First-principles data

We ran r2SCAN+rVV10 on C$_{7}$H$_{8}$IN in P2$_{1}$2$_{1}$2$_{1}$, No. 19 and found that its formation energy is -0.05 eV/atom.
When the copper iron aluminum oxide Cu$_{2}$FeAlO$_{4}$ in P-3m1, No. 164 is calculated with r2SCAN+U, the formation energy is -1.79 eV/atom.
We ran r²SCAN on the hafnium aluminum nitride Hf$_{3}$AlN in Cmcm, No. 63 and found that its formation energy is -1.05 eV/atom.
When RaAc2PtO5 in P4/mbm is calculated with r²SCAN, the formation energy is -2.82 eV/atom.
We ran r²SCAN on La2Pt3Zn5 in Ibam and found that its formation energy is -0.77 eV/atom.
We ran r2SCAN+rVV10 on Sn$_{3}$TeSe$_{3}$ in P2$_{1}$/m, No. 11 and found that its formation energy is -0.33 eV/atom.
When Cs3Cd2InBr8 in P-3m1 is calculated with r2SCAN+rVV10, the formation energy is -1.40 eV/atom.
We ran r²SCAN on Sc4Mg5Ag in P4/mmm and found that its formation energy is -0.07 eV/atom.
When intermetallic Ba$_{3}$In$_{7}$Ga$_{4}$ in C2/m, No. 12 is calculated with r²SCAN, the formation energy is -0.45 eV/atom.
We ran r²SCAN on the strontium yttrium palladium phosphide SrYPd$_{2}$P$_{2}$ in P-3m1, No. 164 and found that its formation energy is -1.28 eV/atom.
We ran r²SCAN on SrZnGa2Ge in Imm2 and found that its formation energy is -0.43 eV/atom.
We ran r²SCAN on intermetallic MgFePd$_{14}$ in P4/mmm, No. 123 and found that its formation energy is -0.17 eV/atom.
When Sc$_{4}$NS$_{2}$ in Cmmm, No. 65 is calculated with r²SCAN, the formation energy is -1.75 eV/atom.
When In2CrF6 in P-1 is calculated with r2SCAN+U, the formation energy is -2.56 eV/atom.
When the hafnium iron arsenide Hf$_{6}$FeAs$_{2}$ in P-62m, No. 189 is calculated with r²SCAN, the formation energy is -0.63 eV/atom.
When the cesium sodium vanadium oxide CsNaV$_{2}$O$_{6}$ in C2/c, No. 15 is calculated with r²SCAN, the formation energy is -2.47 eV/atom.
When Mg6IrPd2 in P-3m1 is calculated with r²SCAN, the formation energy is -0.41 eV/atom.
We ran r²SCAN on Zr3Mn6P5 in Pmmn and found that its formation energy is -0.85 eV/atom.
When intermetallic Pd$_{2}$CuAu in Fm-3m, No. 225 is calculated with r²SCAN, the formation energy is -0.06 eV/atom.
We ran r²SCAN on Rb$_{2}$Sr(CO$_{3}$)$_{2}$ in R-3m, No. 166 and found that its formation energy is -2.14 eV/atom.
When CdBeTe2 in Cm is calculated with r2SCAN+rVV10, the formation energy is -0.45 eV/atom.
We ran r²SCAN on Zr6AuSb2 in P-62m and found that its formation energy is -0.67 eV/atom.
When C9H9BrCuN5 in P-1 is calculated with r2SCAN+rVV10, the formation energy is 0.03 eV/atom.
When intermetallic Ba$_{2}$Pt$_{3}$AuBi$_{4}$ in P-4m2, No. 115 is calculated with r2SCAN+rVV10, the formation energy is -0.66 eV/atom.